Calculated properties

compound	system	method	remark	combined contribution of all aluminum atoms to the net spin magnetisation [electrons]	combined contribution of all germanium atoms to the net spin magnetisation [electrons]	combined contribution of all oxygen atoms to the net spin magnetisation [electrons]	combined contribution of all silicon atoms to the net spin magnetisation [electrons]
α-Al2O3	germanium-silicon pair (Ge_Al–Si_Al), charge +1, spin 1/2, about C1 symmetry	DD-PBE0 on HSE06 geometries	this charge is never the stable one	0.01	0.40	0.58	0.00